DFT results

| compound | space group | case | method | remark | result |
|---|---|---|---|---|---|
| In1 Sn1 | Pm-3m | - | rev-vdW-DF2 | - | DOS within ~0.2 eV of EF 0.551 states/eV per atom; average vF 12.52 10⁵ m/s |
| Al3 Ga4 In1 N8 | Cm | uniaxially strained by +3% along [001] | DFT (PBE) | - | volume per atom 12.0 Å3/atom |
| SnHgSTe | Pmm2 | on the lattice of PbHgSTe | SCAN | - | DOS within ~0.2 eV of EF 0.137 states/eV per atom |
| N8 Nb7 Ti1 | P2/m | - | PET-OMat-S (machine-learned potential) | - | B0 278 GPa |
| Bi2 I2 P2 Sn1 | R3m | - | DFT-LDA | - | DOS within ~0.2 eV of EF 0.566 states/eV per atom |
| Ge1 Ta1 | F-43m | - | DFT (PBEsol) | - | volume per atom 24.1 Å3/atom |
| Pt1 Re1 S4 | P2/m | - | PBE+D3(BJ) | - | lowest ω_opt(Γ) (< 0 if imaginary) 100.0 cm^-1 |
| InGaN2 | Pmc21 | - | PET-OMat-S+D3(BJ) (machine-learned potential) | - | volume per atom 13.5 Å3/atom |
| rocksalt cadmium selenide | - | - | DFT-LDA | doubtful | DOS within ~0.2 eV of EF 0.219 states/eV per atom |
| B20 NiSi | P213 | - | DFT (PBE) | - | DOS within ~0.2 eV of EF 0.347 states/eV per atom |
| zirconium disulfide | - | freestanding sheet, uniaxially strained by +2% along a shortest lattice vector | HSE06 hybrid DFT | - | calculated lowest direct band-gap energy E_dir 2.489 eV |
| As1 Ga1 In1 Sb1 | Pmm2 | - | LAK | doubtful: it includes the strain energy of another functional's geometry | formation energy -0.34 eV/atom |
| Hg1 O2 Zn1 | P3m1 | - | vdW-DF-cx | - | calculated Eg 0.00 eV |
| Mg1 Ni1 O6 Ti2 | R3 | at p = 7.5 GPa | vdW-DF-C09 | - | largest single-site spin moment (m_max) 1.482 Bohr magnetons |
| zinc tin nitride | Ima2 | - | LAK | - | calculated Eg 0.00 eV |
| Sn2Ge5Si | P3m1 | -2.4% biaxial strain in the (0001) plane | PBE0 | - | calculated Eg 0.00 eV |
| chromium tantalate | Cmmm | (001) biaxial strain, ε = -3% | DFT (PBE) | without LO-TO splitting | top zone-centre optical mode 836 cm^-1 |
| Lu1 Ni3 Si7 | R-3c | - | DFT (PBE) | - | magnetic moment per atom 0.00 Bohr magnetons per atom |
| Bi1 Ca2 Cu1 O4 | P4/mmm | - | PW91 | - | DOS within ~0.2 eV of EF 0.200 states/eV per atom |
| NiCl2 | - | sheet, +1.2% biaxial strain in its plane | r2SCAN meta-GGA | - | E_vac − E_VBM 7.40 eV |
| TiVSnS6 | - | sheet, +1% biaxial strain in its plane | DFT (PBEsol) | - | DOS within ~0.2 eV of EF 0.421 states/eV per atom; spin polarisation of the electronic states near the Fermi level 31.58 %; largest single-site spin moment (m_max) 0.531 Bohr magnetons; E(ε) − E(0) 1.601 meV per atom; average in-plane stress σ2D (+ tensile, − compressive) 0.688 N/m |
| Cd2 Se1 Te4 Zn3 | R3m | at p = 1 GPa | DFT (PBEsol) | - | volume per atom 28.7 Å3/atom |
| Mo3Ir | Pm-3n | -0.75% biaxial strain in the (110) plane | DFT (PBEsol) | - | volume per atom 15.0 Å3/atom |
| rubidium cadmium fluoride | Pm-3m | - | DFT (PBE) | - | static εr 15.6 |
| Al1 Ga1 P1 Sb1 | Cm | - | DFT (PBE) | - | electron band mass 0.12 m_0 |
| Mg2 O5 Zn3 | Cm | (001) biaxial strain, ε = -1% | DFT (PBE) | doubtful | harmonic average of the effective mass of holes over crystal directions 0.727 m_0 |
| C1 Ni8 O1 | P4/mmm | FM | r2SCAN meta-GGA | - | magnetic moment per atom 0.33 Bohr magnetons per atom |
| Co4 Fe5 Pd1 | P4/mmm | - | EAM (force field) | doubtful: it relaxed to a cell whose proportions differ from the given one's by over 8% | volume per atom 11.7 Å3/atom |
| CsCl-type MgSc | - | - | rVV10 | - | DOS within ~0.2 eV of EF 1.260 states/eV per atom; average vF 3.047 10⁵ m/s |
| Al2 Ga1 In1 O6 | R3 | (0001) biaxial strain, ε = +1.6% | DFT (PBE) | - | a-axis length 5.164 angstrom; unit cell dimension c 13.44 angstrom; mass density 5.369 g/cm^3; nearest-neighbor distance averaged over all atoms 1.956 angstrom; minimum distance from In to its nearest neighbors 2.116 angstrom; largest In–ligand distance in the first coordination shell 2.304 angstrom |
| cubic Laves phase CaPd2 | - | - | r2SCAN meta-GGA | - | DOS within ~0.2 eV of EF 0.505 states/eV per atom |
| Al1 Ga2 In3 P6 | P31m | (0001) biaxial strain, ε = +1% | DFT (PBEsol) | without LO-TO splitting | top zone-centre optical mode 405 cm^-1 |